Simulation summary

We ran r2SCAN on orthorhombic Al3 Cu1 Pt1 (Imm2) and found that its density is 7.908 g/cm3, its mean nearest-neighbour distance is 2.600 Å, its length of lattice vector a is 3.108 Å, its length of lattice vector b is 3.411 Å, its c is 13.45 Å and its mean distance d_avg of the 14 nearest atoms from the Pt site is 2.853 Å.
When tetragonal Ba1 Ca1 Fe1 Se6 Sr1 (P42/mmc) is calculated with PBEsol, the density is 5.135 g/cm3, the mean nearest-neighbour distance is 2.620 Å, the length of lattice vector a is 7.151 Å, the c is 10.05 Å and the average distance from the Se site to the atoms in its nearest-neighbour shell is 2.342 Å.